Calculated properties

At the WC level, a tin-for-arsenic substitution (site 1 of 2) in ordered AlP0.6As0.4 (R3m, #160) (site fraction 1/6) (remark: doubtful: it includes the strain energy of another functional's geometry) shows a substitutional energy of 2.37 eV.
At the PET-OMat-S (machine-learned potential) level, CrMo3N4 (P-6m2, #187) shows a ΔEf of -0.49 eV per atom.
According to PBE, Cd3ZnMg2O6 (Cm, #8) has a harmonic mean of the directional hole effective masses of 0.572 m0 and an energy of mixing ΔE_mix (reference states: MgZn2O3 and MgCd2O3, both in space group Cm) of 10.63 meV atom⁻¹.
At the r2SCAN+D3(BJ) level, the (11-20) surface of Al2PSb (P3m1) (8.2 Å film) (remark: doubtful: it includes the strain energy of another functional's geometry) shows a surface energy per unit area of 0.70 J/m².